First-principles data

Compound	Symmetry	System	Theory	Remark	Energy of substitution [eV]
vanadium titanium molybdenum oxide (V2TiMoO8)	Immm, No. 71	substitutional nitrogen on the oxygen site (next to 1 Mo, 1 Ti and 1 V), 1 in 24	DFT-HSE06	doubtful: it includes the strain energy of another functional's geometry	3.04
Hf2CoAl8 intermetallic	Cmmm, No. 65	substitutional indium on the aluminum site (site 1 of 3), 1 in 24	DFT-HSE06	-	0.73
NbPd5Zn intermetallic	P4/mmm, No. 123	substitutional lithium on the zinc site, 1 in 4	PET-OMat-S (machine-learned potential)	-	0.50
AgSn2As3	Cc	In substituting for Sn (site 2 of 2), 1 in 12	PET-OMat-S+D3(BJ) (machine-learned potential)	-	-0.06
Ge3Te4	R-3m, No. 166	substitutional cobalt on the germanium site (site 1 of 2), 1 in 12	rVV10	doubtful	-0.44
CaMgP	I4/mmm	Pb substituting for Mg, 1 in 10	r2SCAN+SOC	doubtful: it includes the strain energy of another functional's geometry	1.50
calcium silver gallium sulfide (CaAg2GaS4)	I-42m, No. 121	substitutional oxygen on the sulfur site, 1 in 16	DFT-r2SCAN	-	-1.03
CaNi2Zn3 intermetallic	P6/mmm, No. 191	substitutional iron on the nickel site, 1 in 12	DFT-HSE06	doubtful	1.15